Computed values

monoclinic La₂ZnMnO₆
functional: r2SCAN+U
nearest neighbours (Mn–O): 1.90 Å
nearest neighbours (Zn–O): 2.07 Å
nearest neighbours (La–O): 2.41 Å

K2HgZn2H6 (P-1)
functional: r2SCAN
nearest neighbours (Zn–H): 1.58 Å
nearest neighbours (K–H): 2.56 Å
nearest neighbours (Hg–H): 3.29 Å

In₂Ga₂Ge (P4/mbm, tetragonal)
functional: r2SCAN
nearest neighbours (Ga–Ga): 2.59 Å
nearest neighbours (Ga–Ge): 2.66 Å
nearest neighbours (In–Ga): 3.00 Å

Ta₂IrGa₃ (P6₃/mmc, hexagonal)
functional: r2SCAN
nearest neighbours (Ga–Ga): 2.47 Å
nearest neighbours (Ir–Ga): 2.52 Å
nearest neighbours (Ta–Ta): 2.86 Å

TiIn₂ (Cmmm, orthorhombic)
functional: r2SCAN
nearest neighbours (In–In): 2.88 Å
nearest neighbours (Ti–In): 2.97 Å

Pd9AgSb2 (P4/mmm)
functional: r2SCAN
nearest neighbours (Pd–Sb): 2.74 Å
nearest neighbours (Pd–Pd): 2.80 Å
nearest neighbours (Pd–Ag): 2.82 Å

Ba₂H₂Se (P3̄m1, trigonal)
functional: r2SCAN+rVV10
nearest neighbours (Ba–H): 2.70 Å
nearest neighbours (Ba–Se): 3.27 Å

Ca₃YbSb₃ (Cc, monoclinic)
functional: r2SCAN+rVV10
nearest neighbours (Yb–Sb): 3.11 Å
nearest neighbours (Ca–Sb): 3.13 Å

Na2MoO2F4·H2O (P212121)
functional: r2SCAN+rVV10
nearest neighbours (O–H): 0.97 Å
nearest neighbours (Mo–O): 1.70 Å
nearest neighbours (Mo–F): 1.92 Å
nearest neighbours (Na–F): 2.22 Å

ZrTaCo2 (P21/m)
functional: r2SCAN
nearest neighbours (Ta–Co): 2.53 Å
nearest neighbours (Zr–Co): 2.66 Å

TiNi4Cu3 (I4/mmm)
functional: r2SCAN
nearest neighbours (Ni–Cu): 2.47 Å
nearest neighbours (Ti–Ni): 2.50 Å

LiAuIn2Te4 (I-42m)
functional: r2SCAN+rVV10
nearest neighbours (Li–Te): 2.70 Å
nearest neighbours (Au–Te): 2.73 Å
nearest neighbours (In–Te): 2.81 Å

Ca₂YbCu₂O₄Br₂ (I4/mmm, tetragonal)
functional: r2SCAN+U+rVV10
nearest neighbours (Cu–O): 1.94 Å
nearest neighbours (Yb–O): 2.45 Å
nearest neighbours (Ca–O): 2.50 Å
nearest neighbours (Cu–Br): 2.97 Å

K2Mg5Pb3 (I4/mmm)
functional: r2SCAN
nearest neighbours (Mg–Pb): 2.93 Å
nearest neighbours (Mg–Mg): 3.14 Å
nearest neighbours (K–Pb): 3.76 Å

Tl₂CuBr₄ (P4/mmm, tetragonal)
functional: r2SCAN+rVV10
nearest neighbours (Cu–Br): 2.42 Å
nearest neighbours (Tl–Br): 3.38 Å

Fr₃Os₂O₈ (R3̄m, rhombohedral)
functional: r2SCAN
nearest neighbours (Os–O): 1.76 Å
nearest neighbours (Fr–O): 3.12 Å